Computed values

HSE06 ΔSCF on r2SCAN+rVV10 geometries gives a C atom (in CH4Si; bonded to 3 H and Si) of the adsorbed product of the step O-H* + O-SiH2Me* → (O)2SiHMe* + H2 (earlier: SiH3Me binds at O-H and loses H as H2) on a-SiO2 (4.1 OH/nm²) (coverage 0.69 × 10¹⁴ cm⁻²) (remark: not checked against measurements; one small patch, and a learned potential made the glass; the surface is metastable, as it has a lower form; the product may have lower forms) a core-level C 1s binding-energy shift (relative to C bonded to 3 H and Si in gaseous SiH3Me) of -0.07 eV.
PBEsol ΔSCF on r2SCAN+rVV10 geometries gives a C atom (in C5H7O2; bonded to 3 H and C; one of 2 alike) of reacted acetylacetone (enol) (split into C5H7O2 (on Hf) and H (on O)) on bare a-HfO2 (coverage 0.84 × 10¹⁴ cm⁻²) (remark: not checked against measurements; one small patch, and a learned potential made the glass; other products may be lower) a ΔBE(C 1s) relative to the C bonded to 3 H and C in gaseous acacH, average of 2 such atoms of -0.09 eV.